With HSE06 hybrid DFT, we obtain for orthorhombic AgTeS₂ [Pmn2₁] a V/N of 25.0 Å³ per atom. Calculations on hexagonal RbKNaBi [P6₃mc] with r2SCAN meta-GGA yield a V/N of 41.7 Å³ per atom.